{"formula": "Hf4PtZn", "sg": "C2/m", "xc": "r2SCAN", "density ρ [g/cm^3]": 13.98, "nearest-neighbor distance averaged over all atoms [Å]": 2.865, "unit-cell parameter a [Å]": 11.49, "cell length b [Å]": 3.251, "c [Å]": 6.440, "cell angle beta (conventional cell) [deg]": 105.8}
{"formula": "Pt2Al3", "sg": "P-3m1", "xc": "PBE", "lowest zone-centre optic mode frequency (negative when imaginary) [cm⁻¹]": 105.2}
{"formula": "Na2O", "sg": "Pn-3m", "xc": "LDA", "computed Eg^dir [eV]": 0.653}
{"formula": "AgInO", "sg": "P4/mmm", "case": "at 2.5 GPa", "xc": "PBEsol", "computed energy gap [eV]": 0.0}
{"formula": "In3GaSe2S2", "sg": "P3m1", "case": "+4.5% biaxial strain in the (0001) plane", "xc": "PBE+D3(BJ)", "volume [A^3/atom]": 28}
{"formula": "PbSi3C2Ge2", "sg": "Amm2", "xc": "MACE-MPA-0 (machine-learned potential)", "remark": "doubtful: it relaxed to a cell whose proportions differ from the given one's by over 8%; without LO-TO splitting", "top zone-centre optical mode [cm⁻¹]": 701}
{"formula": "TiWSe2", "sg": "P-3m1", "xc": "PET-OMat-S (machine-learned potential)", "volume [A^3/atom]": 17}
{"formula": "SiSn", "sg": "Pm-3m", "xc": "PBE", "remark": "doubtful", "density of states within about 0.2 eV of the Fermi energy [states/eV per atom]": 0.533}